First-principles data

1. TiNb3C2P2 in P3m1, (11-20)-oriented surface, slab thickness = 6.5 Å: r²SCAN average distance from each atom to its closest neighbor 2.204 Å, distance between the top and bottom atomic planes of the slab 5.438 Å, shortest interatomic contact 2.080 Å
2. InAu2SbBi2, slab cut parallel to the (11-20) plane, roughly 9 angstroms thick, using the ordered phase's crystallographic axes, outermost indium atoms replaced by silver: GGA-PBEsol average distance from each atom to its closest neighbor 2.773 Å, thickness d from the bottommost to the topmost atom 8.003 Å, separation between a replacement atom and the closest atom in the rest of the thin film 2.721 Å
3. YCuS2 in P212121, (001)-oriented surface, slab thickness = 6.2 Å: r²SCAN average distance from each atom to its closest neighbor 2.310 Å, distance between the top and bottom atomic planes of the slab 5.814 Å, shortest interatomic contact 2.191 Å
4. WPd4 in I4/m, (001)-oriented surface, slab thickness = 5.7 Å: r²SCAN average distance from each atom to its closest neighbor 2.602 Å, distance between the top and bottom atomic planes of the slab 3.965 Å, shortest interatomic contact 2.531 Å
5. CsLiMgS2 in I-4m2, (100)-oriented surface, slab thickness = 6.2 Å: HSE average distance from each atom to its closest neighbor 2.552 Å, distance between the top and bottom atomic planes of the slab 4.358 Å, shortest interatomic contact 2.220 Å
6. Cs2AgCuBr6 in I4/mmm, (100) surface, 3.7 Å film: HSE average distance from each atom to its closest neighbor 2.634 Å, distance between the top and bottom atomic planes of the slab 3.299 Å, shortest interatomic contact 2.326 Å
7. Nb5TiC6 in C2/m, (010)-oriented surface, slab thickness = 14.1 Å: r²SCAN average distance from each atom to its closest neighbor 2.171 Å, distance between the top and bottom atomic planes of the slab 12.54 Å, shortest interatomic contact 2.080 Å
8. SrIn5 in P6/mmm, (10-10)-oriented surface, slab thickness = 4.5 Å: r²SCAN average distance from each atom to its closest neighbor 3.088 Å, distance between the top and bottom atomic planes of the slab 3.073 Å, shortest interatomic contact 2.907 Å
9. Sc2Ag3 in I4/mmm, (110) surface, 9.8 Å film: r²SCAN average distance from each atom to its closest neighbor 2.857 Å, distance between the top and bottom atomic planes of the slab 7.415 Å, shortest interatomic contact 2.823 Å
10. Y6Al2N in Fm-3m, (111) surface, 5.5 Å film: r²SCAN average distance from each atom to its closest neighbor 2.566 Å, distance between the top and bottom atomic planes of the slab 2.869 Å, shortest interatomic contact 2.380 Å
11. Ta2Ni2GeSi in Pmc21, (110) surface, 9.8 Å film: r²SCAN average distance from each atom to its closest neighbor 2.385 Å, distance between the top and bottom atomic planes of the slab 9.040 Å, shortest interatomic contact 2.146 Å
12. Pd2Au4In3 in C2/c, (001)-oriented surface, slab thickness = 5.1 Å: r²SCAN average distance from each atom to its closest neighbor 2.687 Å, distance between the top and bottom atomic planes of the slab 3.301 Å, shortest interatomic contact 2.651 Å
13. VPd5 in Cmmm, (010)-oriented surface, slab thickness = 5.7 Å: r²SCAN average distance from each atom to its closest neighbor 2.690 Å, distance between the top and bottom atomic planes of the slab 3.728 Å, shortest interatomic contact 2.689 Å
14. HfZrTi2N4 in R-3m, (11-20)-oriented surface, slab thickness = 4.7 Å: r²SCAN average distance from each atom to its closest neighbor 2.090 Å, distance between the top and bottom atomic planes of the slab 3.051 Å, shortest interatomic contact 2.045 Å
15. Sc2SeS in P63/mmc, (11-20) surface, 3.7 Å film: r²SCAN average distance from each atom to its closest neighbor 2.523 Å, distance between the top and bottom atomic planes of the slab 2.705 Å, shortest interatomic contact 2.486 Å
16. ScV2Ga4 in I4/mmm, (101)-oriented surface, slab thickness = 16.0 Å: r²SCAN average distance from each atom to its closest neighbor 2.573 Å, distance between the top and bottom atomic planes of the slab 14.59 Å, shortest interatomic contact 2.414 Å
17. CdSbI in P21/m, sheet, 1 layer: rVV10 average distance from each atom to its closest neighbor 2.858 Å, thickness d from the bottommost to the topmost atom 8.426 Å, unit cell dimension a 4.342 Å, b lattice parameter 4.995 Å
18. Ni3Fe in R-3m, (11-20)-oriented surface, slab thickness = 4.9 Å: GGA-PBEsol average distance from each atom to its closest neighbor 2.373 Å, distance between the top and bottom atomic planes of the slab 3.625 Å, shortest interatomic contact 2.357 Å
19. Sc5Pd4Zn in P4/mmm, (110)-oriented surface, slab thickness = 9.2 Å: r²SCAN average distance from each atom to its closest neighbor 2.750 Å, distance between the top and bottom atomic planes of the slab 7.144 Å, shortest interatomic contact 2.670 Å
20. CrGe2F6 in P-1, two-dimensional crystal, 2-layer stack: r2SCAN+rVV10 average distance from each atom to its closest neighbor 1.871 Å, thickness d from the bottommost to the topmost atom 10.68 Å, mean spacing of neighbouring layers 6.381 Å
21. Sc3Mo4 in I4/mmm, (101) surface, 9.4 Å film: r²SCAN average distance from each atom to its closest neighbor 2.662 Å, distance between the top and bottom atomic planes of the slab 8.623 Å, shortest interatomic contact 2.416 Å
22. Sc3Rh in Pnma, (010) surface, 12.6 Å film: r²SCAN average distance from each atom to its closest neighbor 2.596 Å, distance between the top and bottom atomic planes of the slab 11.49 Å, shortest interatomic contact 2.534 Å
23. YPtPdIn in F-43m, (110)-oriented surface, slab thickness = 7.1 Å: r²SCAN average distance from each atom to its closest neighbor 2.808 Å, distance between the top and bottom atomic planes of the slab 4.931 Å, shortest interatomic contact 2.737 Å
24. HfWO4 in I41md, (110) surface, 9.6 Å film: r²SCAN average distance from each atom to its closest neighbor 1.931 Å, distance between the top and bottom atomic planes of the slab 9.516 Å, shortest interatomic contact 1.816 Å
25. CaPd2In7 in I4/mmm, (100)-oriented surface, slab thickness = 4.6 Å: r²SCAN average distance from each atom to its closest neighbor 2.814 Å, distance between the top and bottom atomic planes of the slab 3.385 Å, shortest interatomic contact 2.687 Å
26. CuSbSe in Pmn21, (100) surface, 7.7 Å film: r²SCAN average distance from each atom to its closest neighbor 2.458 Å, distance between the top and bottom atomic planes of the slab 6.094 Å, shortest interatomic contact 2.369 Å
27. half-Heusler ErNiSb, (110)-oriented surface, slab thickness = 4.4 Å: GGA-PBEsol average distance from each atom to its closest neighbor 2.525 Å, distance between the top and bottom atomic planes of the slab 2.525 Å, shortest interatomic contact 2.515 Å
28. CsO4Br in I41/amd, (001)-oriented surface, slab thickness = 11.1 Å: HSE average distance from each atom to its closest neighbor 1.879 Å, distance between the top and bottom atomic planes of the slab 9.263 Å, shortest interatomic contact 1.608 Å
29. VNiGe in P21/m, (010)-oriented surface, slab thickness = 4.0 Å: r²SCAN average distance from each atom to its closest neighbor 2.226 Å, distance between the top and bottom atomic planes of the slab 2.514 Å, shortest interatomic contact 1.961 Å
30. MgPt5Ag2 in I4/mmm, (100) surface, 7.9 Å film: r²SCAN average distance from each atom to its closest neighbor 2.727 Å, distance between the top and bottom atomic planes of the slab 6.183 Å, shortest interatomic contact 2.679 Å
31. Hf2TiGa2 in P4/mbm, (100) surface, 6.9 Å film: r²SCAN average distance from each atom to its closest neighbor 2.672 Å, distance between the top and bottom atomic planes of the slab 5.492 Å, shortest interatomic contact 2.593 Å
32. K2SrZn2S4 in C2/m, (010)-oriented surface, slab thickness = 4.0 Å: HSE average distance from each atom to its closest neighbor 2.471 Å, distance between the top and bottom atomic planes of the slab 4.033 Å, shortest interatomic contact 2.183 Å